Calculated properties

- Ba3CaMn3O9 (P-6m2): r2SCAN+U net magnetic moment μ 0.00 Bohr magnetons per atom
- Sr2CuRhO6 (I4/m): DFT-r2SCAN net magnetic moment μ 0.40 Bohr magnetons per atom
- Sr2MnGaO5 (Cmc2_1): DFT-r2SCAN net magnetic moment μ 0.00 Bohr magnetons per atom
- NaFe(PO4)F (C2/c): r2SCAN+U net magnetic moment μ 0.00 Bohr magnetons per atom
- ordered Rb0.25Li0.75F (P-62c): r2SCAN0 net magnetic moment μ 0.00 Bohr magnetons per atom
- Ca2Ag3Pb (P6/mmm): DFT-r2SCAN net magnetic moment μ 0.00 Bohr magnetons per atom
- La2Pd2O5 (P4_2/m): r2SCANh net magnetic moment μ 0.00 Bohr magnetons per atom
- LiYbAs (P-62m): r2SCAN+rVV10 net magnetic moment μ 0.00 Bohr magnetons per atom
- HfWC2 (P6_3/mmc): DFT-r2SCAN net magnetic moment μ 0.00 Bohr magnetons per atom
- Na5NbO5 (C2/c): DFT-r2SCAN net magnetic moment μ 0.00 Bohr magnetons per atom
- Cs2Ca(TeO3)2 (R-3m): DFT-r2SCAN net magnetic moment μ 0.00 Bohr magnetons per atom
- BaHgGe (P63/mmc): DFT-r2SCAN net magnetic moment μ 0.00 Bohr magnetons per atom
- Na2Se2 (P6_3/mmc): r2SCAN+rVV10 net magnetic moment μ 0.00 Bohr magnetons per atom
- LiVF3 (R-3): DFT-HSE06 net magnetic moment μ 0.00 Bohr magnetons per atom
- CsLuHf2O6 (Cmcm): r2SCAN+rVV10 net magnetic moment μ 0.00 Bohr magnetons per atom
- MgCo2O4 (Imma): DFT-r2SCAN net magnetic moment μ 0.00 Bohr magnetons per atom
- Mg2HfO4 (Imma): DFT-r2SCAN net magnetic moment μ 0.00 Bohr magnetons per atom
- inverse trirutile V2WO6: r2SCAN+U net magnetic moment μ 0.00 Bohr magnetons per atom
- hexagonal CoO: r2SCAN+U+rVV10 net magnetic moment μ 0.00 Bohr magnetons per atom
- Ni4PdPt (P4/mmm): DFT-r2SCAN net magnetic moment μ 0.62 Bohr magnetons per atom
- K2FeCl6 (Fm-3m): r2SCAN+U+rVV10 net magnetic moment μ 0.44 Bohr magnetons per atom
- Cs2CdTe2 (Ibam): DFT-PBE net magnetic moment μ 0.00 Bohr magnetons per atom
- CaCd2P2 (P-3m1): BEEF-vdW net magnetic moment μ 0.00 Bohr magnetons per atom
- TlCu3Br4 (I-42m): r2SCAN+rVV10 net magnetic moment μ 0.00 Bohr magnetons per atom
- Cs2ThBr6 (Fm-3m): DFT-PBE net magnetic moment μ 0.00 Bohr magnetons per atom
- Sn2Se3 (Pnma): DFT-PBE net magnetic moment μ 0.00 Bohr magnetons per atom
- La2Mn2O3Se2 (I4/mmm): DFT-PBE net magnetic moment μ 0.00 Bohr magnetons per atom
- Re2OsRh2Al4 (I4/mmm): DFT-r2SCAN net magnetic moment μ 0.00 Bohr magnetons per atom
- CsPt2AuSe4 (Cmmm): r2SCAN+rVV10 net magnetic moment μ 0.00 Bohr magnetons per atom
- Rb2PdAu2(CN)4 (P-1): DFT-HSE06 net magnetic moment μ 0.00 Bohr magnetons per atom
- Na6(SO4)2S (Fm-3m): r2SCAN+rVV10 net magnetic moment μ 0.00 Bohr magnetons per atom
- Mn3GaN3 (Cm): DFT-r2SCAN net magnetic moment μ 0.00 Bohr magnetons per atom